Computed values

WC predicts that a Sb-for-S substitution (Sb_{S}) (3-fold site) in monoclinic Zn₂PbCs₂S₄ (C2/m) (1 in 12) (remark: doubtful: it includes the strain energy of another functional's geometry) has an energy of substitution of 2.91 eV.